First-principles data

Calculations on a Si atom (in C3H9Si; bonded to 3 C, and to Si of the surface) of reacted SiMe3F (split into C3H9Si (on Si and Ti) and F (on Ti)) on bare C54-TiSi2(001) (coverage 0.64 per nm²) with r2SCAN ΔSCF on r2SCAN+rVV10 geometries (remark: its lab check passed, but had no case like this; the thin slab distorts; the surface is metastable, as it has a lower form; other products may be lower) yield a core-level Si 2p3/2 binding energy (from the Fermi level, calibrated to one measured line) of 100.05 eV, a core-level Si 2p3/2 binding-energy shift (relative to the substrate's own line) of 1.07 eV, an initial-state part of the Si 2p3/2 shift (relative to the substrate's own line) of 0.11 eV and a final-state (screening) part of the Si 2p3/2 shift (relative to the substrate's own line) of 0.96 eV.

With r2SCAN ΔSCF on r2SCAN+rVV10 geometries, we obtain for a Si atom (bonded to 2 Cl, and to 3 Ir of the surface) of intact adsorbed SiCl2 on clean (111) surface of iridium (areal coverage of 0.98 per square nanometer) (remark: its lab check passed, but had no case like this; at best metastable, as a reacted form is lower) a core-level Si 2p3/2 binding energy (from the Fermi level, calibrated to one measured line) of 100.45 eV.

With r2SCAN ΔSCF on r2SCAN+rVV10 geometries, we obtain for a surface Si atom (bonded to 3 O, and to N of the adsorbate; 1.4 Å below the adsorbate-free surface's top heavy atom) beside reacted Mo(NMe2)4 (inserted into a surface Si-O bond) on amorphous SiO₂ surface with F at an areal density of 4.1 atoms/nm² (areal coverage of 0.69 per square nanometer) (remark: its lab check passed, but had no case like this; one small patch, and a learned potential made the glass; the surface is metastable, as it has a lower form; other products may be lower) a core-level Si 2p3/2 binding energy (from the vacuum level of the adsorbate-free surface, calibrated to one measured line) of 109.02 eV, a core-level Si 2p3/2 binding-energy shift (relative to the substrate's own line) of -0.49 eV, an initial-state part of the Si 2p3/2 shift (relative to the substrate's own line) of -0.07 eV and a final-state (screening) part of the Si 2p3/2 shift (relative to the substrate's own line) of -0.42 eV.

Calculations on a Si atom (in Cl3Si; bonded to 3 Cl, and to O of the surface) of reacted SiHCl3 (split into Cl3HOSi (with OH from the slab, with no bond to the surface) and H (on Si)) on Si0.5Ge0.5(100), with OH on each dimer's Si and H on its Ge, on alternate sides of the row (coverage 0.82 per nm²) with HSE06 ΔSCF on r2SCAN+rVV10 geometries (remark: its lab check passed, but had no case like this; one random arrangement of the alloy; other products may be lower) yield a core-level Si 2p3/2 binding energy (from the vacuum level of the adsorbate-free surface, calibrated to one measured line) of 108.29 eV and a core-level Si 2p3/2 binding-energy shift (relative to the substrate's own line) of 4.55 eV.

With HSE06 ΔSCF on r2SCAN+rVV10 geometries, we obtain for a Si atom (in SiH3; bonded to 3 H, and to C of the surface) of reacted SiH4 (split into SiH3 (on C) and H (on C)) on clean diamond C(100)(2×1), symmetric-dimer reconstruction (areal coverage of 0.99 per square nanometer) (remark: its lab check passed, but had no case like this; other products may be lower) a core-level Si 2p3/2 binding energy (from the vacuum level of the adsorbate-free surface, calibrated to one measured line) of 105.95 eV.

Calculations on a surface Si atom (bonded to 3 N, and to N of the adsorbate; 0.2 Å below the adsorbate-free surface's top heavy atom; one of 2 alike) beside reacted SiH(NMe2)3 (split into C6H18N3Si (on N and Si) and H (on N)) on bare β-Si3N4(0001) (coverage 0.67 per nm²) with HSE06 ΔSCF on r2SCAN+rVV10 geometries (remark: its lab check passed, but had no case like this; the surface is metastable, as it has a lower form; other products may be lower) yield a core-level Si 2p3/2 binding energy (from the vacuum level of the adsorbate-free surface, calibrated to one measured line) of 107.59 eV and a core-level Si 2p3/2 binding-energy shift (relative to the substrate's own line) of 0.78 eV.

Calculations on a surface Si atom (bonded to 4 Ni and Si, and to N of the adsorbate; 0.1 Å above the adsorbate-free surface's top heavy atom; one of 2 alike) beside reacted Ta(NMe2)5 (split into C8H24N4Ta (on Ni and Si) and C2H6N (on Ni and Si)) on clean NiSi(010) (Pnma setting, b the shortest axis) (areal coverage of 0.44 per square nanometer) with RPBE ΔSCF on r2SCAN+rVV10 geometries (remark: its lab check passed, but had no case like this; the thin slab distorts; the surface is metastable, as it has a lower form; other products may be lower) yield a core-level Si 2p3/2 binding energy (from the Fermi level, calibrated to one measured line) of 99.95 eV and a core-level Si 2p3/2 binding-energy shift (relative to the substrate's own line) of 0.27 eV.

Calculations on a Si atom (in Cl5Si2; bonded to 3 Cl and Si, and to O of the surface) of the adsorbed product of the step O-H* + Si2Cl6 → O-Si(SiCl3)Cl2* + HCl (SiCl3 = trichlorosilyl) on hydroxyl-terminated hexagonal La₂O₃(0001) with a surface OH density of 10.0 nm⁻² (areal coverage of 0.83 per square nanometer) with r2SCAN ΔSCF on r2SCAN+rVV10 geometries (remark: its lab check passed, but had no case like this; one of several forms of this termination; the surface is metastable, as it has a lower form; the product may have lower forms; a little less sure, as it converged slowly) yield a core-level Si 2p3/2 binding energy (from the vacuum level of the adsorbate-free surface, calibrated to one measured line) of 106.10 eV.